Computed values

[a collision-limit estimate on ωB97M-V//PBE0-D3(BJ)] gas-phase reaction Si(NMe2)3(Me-amd) → Si(NMe2)3 + Me-amd, Me-amd: N,N'-dimethylacetamidinato (remark: not checked against measurements): maximum possible log10 k∞ at 200 °C, k∞ in s⁻¹ = -24.8, maximum possible log10 k∞ at 300 °C, k∞ in s⁻¹ = -16.7, maximum possible log10 k∞ at 400 °C, k∞ in s⁻¹ = -11.1
[a collision-limit estimate on PBE0-D3(BJ)] gas-phase reaction PH2Br → PH2 + Br (remark: not checked against measurements): maximum possible log10 k∞ at 200 °C, k∞ in s⁻¹ = -13.5, maximum possible log10 k∞ at 300 °C, k∞ in s⁻¹ = -8.3, maximum possible log10 k∞ at 400 °C, k∞ in s⁻¹ = -4.7
[a collision-limit estimate on r2SCAN-D4//PBE0-D3(BJ)] gas-phase reaction InHBr2 → InHBr + Br (remark: not checked against measurements): maximum possible log10 k∞ at 200 °C, k∞ in s⁻¹ = -19.4, maximum possible log10 k∞ at 300 °C, k∞ in s⁻¹ = -13.1, maximum possible log10 k∞ at 400 °C, k∞ in s⁻¹ = -8.7
[a collision-limit estimate on PBE0-D3(BJ)] the gas-phase reaction SnMe2F2 → SnMe2F + F (remark: not checked against measurements): maximum possible log10 k∞ at 200 °C, k∞ in s⁻¹ = -36.9, maximum possible log10 k∞ at 300 °C, k∞ in s⁻¹ = -27.4, maximum possible log10 k∞ at 400 °C, k∞ in s⁻¹ = -20.7
[a collision-limit estimate on ωB97M-V//PBE0-D3(BJ)] gas-phase reaction BCl(NMe2)2 → B(NMe2)2 + Cl (remark: not checked against measurements): maximum possible log10 k∞ at 200 °C, k∞ in s⁻¹ = -39.7, maximum possible log10 k∞ at 300 °C, k∞ in s⁻¹ = -29.7, maximum possible log10 k∞ at 400 °C, k∞ in s⁻¹ = -22.7
[a collision-limit estimate on PBE0-D3(BJ)] gas-phase reaction GaMe2Br → GaMeBr + Me (remark: not checked against measurements): maximum possible log10 k∞ at 200 °C, k∞ in s⁻¹ = -14.9, maximum possible log10 k∞ at 300 °C, k∞ in s⁻¹ = -9.1, maximum possible log10 k∞ at 400 °C, k∞ in s⁻¹ = -5.0
[a collision-limit estimate on r2SCAN-D4//PBE0-D3(BJ)] gas-phase reaction ZrH → Zr + H (remark: not checked against measurements; spin-orbit coupling is treated only roughly; a ground state's spin is unsure): maximum possible log10 k∞ at 200 °C, k∞ in s⁻¹ = -16.6, maximum possible log10 k∞ at 300 °C, k∞ in s⁻¹ = -11.1, maximum possible log10 k∞ at 400 °C, k∞ in s⁻¹ = -7.2
[a collision-limit estimate on CCSD(T)//PBE0-D3(BJ)] gas-phase reaction Zr(OH)(OMe)3 → Zr(OMe)3 + OH (remark: not checked against measurements): maximum possible log10 k∞ at 200 °C, k∞ in s⁻¹ = -39.4, maximum possible log10 k∞ at 300 °C, k∞ in s⁻¹ = -29.4, maximum possible log10 k∞ at 400 °C, k∞ in s⁻¹ = -22.3
[a collision-limit estimate on ωB97M-V//PBE0-D3(BJ)] gas-phase reaction SiH4 → SiH3 + H (remark: not checked against measurements): maximum possible log10 k∞ at 200 °C, k∞ in s⁻¹ = -25.4, maximum possible log10 k∞ at 300 °C, k∞ in s⁻¹ = -17.9, maximum possible log10 k∞ at 400 °C, k∞ in s⁻¹ = -12.7
[a collision-limit estimate on PBE0-D3(BJ)] gas-phase reaction AlMe2(acac) → AlMe(acac) + Me, acac: acetylacetonato (remark: not checked against measurements): maximum possible log10 k∞ at 200 °C, k∞ in s⁻¹ = -20.5, maximum possible log10 k∞ at 300 °C, k∞ in s⁻¹ = -13.7, maximum possible log10 k∞ at 400 °C, k∞ in s⁻¹ = -9.0
[a collision-limit estimate on ωB97M-V//PBE0-D3(BJ)] gas-phase reaction TaH → Ta + H (remark: not checked against measurements; spin-orbit coupling is treated only roughly; a ground state's spin is unsure): maximum possible log10 k∞ at 200 °C, k∞ in s⁻¹ = -9.3, maximum possible log10 k∞ at 300 °C, k∞ in s⁻¹ = -5.1, maximum possible log10 k∞ at 400 °C, k∞ in s⁻¹ = -2.1
[a collision-limit estimate on CCSD(T)//PBE0-D3(BJ)] gas-phase reaction NCl2 → NCl + Cl (remark: not checked against measurements): maximum possible log10 k∞ at 200 °C, k∞ in s⁻¹ = -4.2, maximum possible log10 k∞ at 300 °C, k∞ in s⁻¹ = -0.7, maximum possible log10 k∞ at 400 °C, k∞ in s⁻¹ = 1.8
[a collision-limit estimate on ωB97M-V//PBE0-D3(BJ)] gas-phase reaction HfCl3(OtBu) → HfCl3 + OtBu (remark: not checked against measurements): maximum possible log10 k∞ at 200 °C, k∞ in s⁻¹ = -38.6, maximum possible log10 k∞ at 300 °C, k∞ in s⁻¹ = -28.5, maximum possible log10 k∞ at 400 °C, k∞ in s⁻¹ = -21.4
[a collision-limit estimate on ωB97M(2)//PBE0-D3(BJ)] gas-phase reaction InCl3 → InCl2 + Cl (remark: not checked against measurements): maximum possible log10 k∞ at 200 °C, k∞ in s⁻¹ = -22.5, maximum possible log10 k∞ at 300 °C, k∞ in s⁻¹ = -15.5, maximum possible log10 k∞ at 400 °C, k∞ in s⁻¹ = -10.7
[a collision-limit estimate on PBE0-D3(BJ)] gas-phase reaction Sn(C5Me5)2 → Sn(C5Me5) + C5Me5 (remark: not checked against measurements): maximum possible log10 k∞ at 200 °C, k∞ in s⁻¹ = -4.6, maximum possible log10 k∞ at 300 °C, k∞ in s⁻¹ = -0.1, maximum possible log10 k∞ at 400 °C, k∞ in s⁻¹ = 3.0
[a collision-limit estimate on ωB97M-V//PBE0-D3(BJ)] gas-phase reaction AlMeCl2(C2H4) → AlMeCl2 + C2H4 (remark: not checked against measurements): maximum possible log10 k∞ at 200 °C, k∞ in s⁻¹ = 12.1, maximum possible log10 k∞ at 300 °C, k∞ in s⁻¹ = 12.9
[a collision-limit estimate on ωB97M(2)//PBE0-D3(BJ)] gas-phase reaction LaCp2(SiMe3) → LaCp2 + SiMe3 (remark: not checked against measurements): maximum possible log10 k∞ at 200 °C, k∞ in s⁻¹ = -6.6, maximum possible log10 k∞ at 300 °C, k∞ in s⁻¹ = -2.2, maximum possible log10 k∞ at 400 °C, k∞ in s⁻¹ = 0.9
[a collision-limit estimate on CCSD(T)//PBE0-D3(BJ)] gas-phase reaction IrF6 → IrF5 + F (remark: not checked against measurements): maximum possible log10 k∞ at 200 °C, k∞ in s⁻¹ = -13.3, maximum possible log10 k∞ at 300 °C, k∞ in s⁻¹ = -7.8, maximum possible log10 k∞ at 400 °C, k∞ in s⁻¹ = -3.9
[a collision-limit estimate on CCSD(T)//PBE0-D3(BJ)] gas-phase reaction Ge(dmp)2 → Ge(dmp) + dmp, dmp: 3-dimethylaminopropyl (remark: not checked against measurements): maximum possible log10 k∞ at 200 °C, k∞ in s⁻¹ = -9.2, maximum possible log10 k∞ at 300 °C, k∞ in s⁻¹ = -3.8, maximum possible log10 k∞ at 400 °C, k∞ in s⁻¹ = 0.0
[a collision-limit estimate on CCSD(T)//PBE0-D3(BJ)] gas-phase reaction B(NMe2)(OH)2 → B(OH)2 + NMe2 (remark: not checked against measurements): maximum possible log10 k∞ at 200 °C, k∞ in s⁻¹ = -34.5, maximum possible log10 k∞ at 300 °C, k∞ in s⁻¹ = -25.1, maximum possible log10 k∞ at 400 °C, k∞ in s⁻¹ = -18.5
[a collision-limit estimate on ωB97M(2)//PBE0-D3(BJ)] the gas-phase reaction W(iPr)Cl5 → WCl5 + iPr (remark: not checked against measurements; spin-orbit coupling is treated only roughly): maximum possible log10 k∞ at 200 °C, k∞ in s⁻¹ = 9.5, maximum possible log10 k∞ at 300 °C, k∞ in s⁻¹ = 11.2, maximum possible log10 k∞ at 400 °C, k∞ in s⁻¹ = 12.4
[a collision-limit estimate on CCSD(T)//PBE0-D3(BJ)] the gas-phase reaction InMe2(OtBu) → InMe2 + OtBu (remark: not checked against measurements): maximum possible log10 k∞ at 200 °C, k∞ in s⁻¹ = -19.0, maximum possible log10 k∞ at 300 °C, k∞ in s⁻¹ = -12.3, maximum possible log10 k∞ at 400 °C, k∞ in s⁻¹ = -7.5
[a collision-limit estimate on CCSD(T)//PBE0-D3(BJ)] gas-phase reaction Mo(CO)5(SMe2) → Mo(CO)4(SMe2) + CO (remark: not checked against measurements): maximum possible log10 k∞ at 200 °C, k∞ in s⁻¹ = 1.8, maximum possible log10 k∞ at 300 °C, k∞ in s⁻¹ = 4.7, maximum possible log10 k∞ at 400 °C, k∞ in s⁻¹ = 6.6
[a collision-limit estimate on ωB97M(2)//PBE0-D3(BJ)] the gas-phase reaction MoH5 → MoH4 + H (remark: not checked against measurements): maximum possible log10 k∞ at 200 °C, k∞ in s⁻¹ = -8.2, maximum possible log10 k∞ at 300 °C, k∞ in s⁻¹ = -4.0, maximum possible log10 k∞ at 400 °C, k∞ in s⁻¹ = -1.1
[a collision-limit estimate on PBE0-D3(BJ)] gas-phase reaction GaH3(py) → GaH3 + pyridine, py: pyridine (remark: not checked against measurements): maximum possible log10 k∞ at 200 °C, k∞ in s⁻¹ = 6.3, maximum possible log10 k∞ at 300 °C, k∞ in s⁻¹ = 8.1, maximum possible log10 k∞ at 400 °C, k∞ in s⁻¹ = 9.4
[a collision-limit estimate on ωB97M(2)//PBE0-D3(BJ)] gas-phase reaction LaBr2 → LaBr + Br (remark: not checked against measurements; a ground state's spin is unsure): maximum possible log10 k∞ at 200 °C, k∞ in s⁻¹ = -33.6, maximum possible log10 k∞ at 300 °C, k∞ in s⁻¹ = -25.0, maximum possible log10 k∞ at 400 °C, k∞ in s⁻¹ = -19.0
[a collision-limit estimate on CCSD(T)//PBE0-D3(BJ)] gas-phase reaction AlBr3(PMe3) → AlBr3 + PMe3 (remark: not checked against measurements): maximum possible log10 k∞ at 200 °C, k∞ in s⁻¹ = 1.9, maximum possible log10 k∞ at 300 °C, k∞ in s⁻¹ = 4.9, maximum possible log10 k∞ at 400 °C, k∞ in s⁻¹ = 6.9
[a collision-limit estimate on ωB97M(2)//PBE0-D3(BJ)] gas-phase reaction MoCl6 → MoCl5 + Cl (remark: not checked against measurements): maximum possible log10 k∞ at 200 °C, k∞ in s⁻¹ = 3.8, maximum possible log10 k∞ at 300 °C, k∞ in s⁻¹ = 6.2, maximum possible log10 k∞ at 400 °C, k∞ in s⁻¹ = 8.0
[a collision-limit estimate on PBE0-D3(BJ)] gas-phase reaction GeMe2Cl2 → GeMeCl2 + Me (remark: not checked against measurements): maximum possible log10 k∞ at 200 °C, k∞ in s⁻¹ = -16.7, maximum possible log10 k∞ at 300 °C, k∞ in s⁻¹ = -10.5, maximum possible log10 k∞ at 400 °C, k∞ in s⁻¹ = -6.2
[a collision-limit estimate on r2SCAN-D4//PBE0-D3(BJ)] gas-phase reaction [Hf(NH2)4]2 → 2 Hf(NH2)4 (remark: not checked against measurements): maximum possible log10 k∞ at 200 °C, k∞ in s⁻¹ = 4.6, maximum possible log10 k∞ at 300 °C, k∞ in s⁻¹ = 7.5, maximum possible log10 k∞ at 400 °C, k∞ in s⁻¹ = 9.5
[a collision-limit estimate on PBE0-D3(BJ)] gas-phase reaction SiMe3(nPr) → SiMe3 + nPr (remark: not checked against measurements): maximum possible log10 k∞ at 200 °C, k∞ in s⁻¹ = -19.1, maximum possible log10 k∞ at 300 °C, k∞ in s⁻¹ = -12.2, maximum possible log10 k∞ at 400 °C, k∞ in s⁻¹ = -7.4
[a collision-limit estimate on ωB97M(2)//PBE0-D3(BJ)] gas-phase reaction SeFCl → SeCl + F (remark: not checked against measurements): maximum possible log10 k∞ at 200 °C, k∞ in s⁻¹ = -20.3, maximum possible log10 k∞ at 300 °C, k∞ in s⁻¹ = -13.9, maximum possible log10 k∞ at 400 °C, k∞ in s⁻¹ = -9.5